Simulation summary

BeTe2Zn (Pmc2_1); HSE06; magnetization M 0.00 μB per atom
Cl4CsTl3 (I4mm); r2SCAN+rVV10; ρ_calc 6.23 g/cm^3; energy of cohesion 3.11 eV atom⁻¹
3C-SiC, doped with 10^19.2 cm⁻³ Al, grown at 1600 °C with anion share 1; HSE06 defect energies with charge correction; acceptor level above the valence band maximum 0.0999 eV
NiRaSi(100) surface (Pnma), spin-restricted; r²SCAN; specific surface energy 0.72 J m-2
Au5Ba(11-21) surface (P6/mmm); r²SCAN; specific surface energy 0.71 J m-2
B2 rhodium aluminide(210) surface; PBE; work function Φ 4.25 eV
ZnPtF6 (R-3); r²SCAN; E_form -1.96 eV atom⁻¹
As2CuTb (P4/nmm); r²SCAN; ρ_calc 8.26 g/cm^3; formation energy with respect to competing phases -37 meV atom⁻¹; D(EF) 0.19 per eV per atom